Calculated properties

Calculations on the Al_Zn defect in monoclinic InGaZnO₄ [P2/m] (cation-ordered structure, lowest-energy configuration for each charge state) with DFT (r2SCAN) (remark: not checked against measurements) yield a lowest principal value of the elastic dipole (positive if it expands the crystal) (charge +1, Fermi level at the valence band top) of -6.0 eV, a middle principal value of the elastic dipole (positive if it expands the crystal) (charge +1, Fermi level at the valence band top) of -5.3 eV and a highest principal value of the elastic dipole (positive if it expands the crystal) (charge +1, Fermi level at the valence band top) of 0.5 eV.

Calculations on an Al_Hf-Hᵢ pair in monoclinic HfZrO₄ [Pc] (ordered alloy, ground-state structure in each charge state) with hybrid DFT (HSE06) (remark: not checked against measurements) yield a lowest principal value of the elastic dipole (positive if it expands the crystal) (charge 0) of -8.7 eV, a middle principal value of the elastic dipole (positive if it expands the crystal) (charge 0) of -3.2 eV and a highest principal value of the elastic dipole (positive if it expands the crystal) (charge 0) of 7.4 eV.

Calculations on the Pd_Ga defect in β-Ga₂O₃ (most favourable atomic arrangement for each defect charge) with hybrid DFT (HSE06) (remark: the supercell may bias an open shell's anisotropy; not checked against measurements) yield a lowest principal value of the elastic dipole (positive if it expands the crystal) (charge -1, Fermi level at the valence band top) of 8.7 eV, a middle principal value of the elastic dipole (positive if it expands the crystal) (charge -1, Fermi level at the valence band top) of 10.3 eV and a highest principal value of the elastic dipole (positive if it expands the crystal) (charge -1, Fermi level at the valence band top) of 11.7 eV.

Calculations on F on N's site next to O on N's site in wurtzite GaN [P63mc] (in its lowest form at each charge) with DFT (r2SCAN) (remark: not checked against measurements) yield a lowest principal value of the elastic dipole (positive if it expands the crystal) (charge +1, Fermi level at the valence band top) of -2.7 eV, a middle principal value of the elastic dipole (positive if it expands the crystal) (charge +1, Fermi level at the valence band top) of 9.3 eV and a highest principal value of the elastic dipole (positive if it expands the crystal) (charge +1, Fermi level at the valence band top) of 15.8 eV.

Calculations on interstitial Ta in diamond cubic Si [Fd-3m] (in the lowest form on its migration path) with hybrid DFT (HSE06) (remark: the same calculation in r2SCAN missed its lab check) yield a lowest principal value of the elastic dipole (positive if it expands the crystal) (charge 0) of 3.4 eV, a middle principal value of the elastic dipole (positive if it expands the crystal) (charge 0) of 3.4 eV and a highest principal value of the elastic dipole (positive if it expands the crystal) (charge 0) of 4.9 eV.

With DD-r2SCAN, we obtain for a Vac_Al-Vac_N pair in wurtzite AlN (most favourable atomic arrangement for each defect charge) (remark: not checked against measurements) a lowest principal value of the elastic dipole (positive if it expands the crystal) (charge -1, Fermi level at the valence band top) of -2.4 eV, a middle principal value of the elastic dipole (positive if it expands the crystal) (charge -1, Fermi level at the valence band top) of 10.9 eV and a highest principal value of the elastic dipole (positive if it expands the crystal) (charge -1, Fermi level at the valence band top) of 11.2 eV.

With hybrid DFT (HSE06), we obtain for the Te_O defect in quartz (SiO₂) [P3₂21] (most favourable atomic arrangement for each defect charge) (remark: the supercell may bias an open shell's anisotropy; not checked against measurements) a lowest principal value of the elastic dipole (positive if it expands the crystal) (charge +1, Fermi level at the valence band top) of 1.7 eV, a middle principal value of the elastic dipole (positive if it expands the crystal) (charge +1, Fermi level at the valence band top) of 4.7 eV and a highest principal value of the elastic dipole (positive if it expands the crystal) (charge +1, Fermi level at the valence band top) of 14.4 eV.

With RPBE, we obtain for the In_Si defect in C54-TiSi₂ (remark: not checked against measurements) a lowest principal value of the elastic dipole (positive if it expands the crystal) of 8.2 eV, a middle principal value of the elastic dipole (positive if it expands the crystal) of 10.4 eV and a highest principal value of the elastic dipole (positive if it expands the crystal) of 11.6 eV.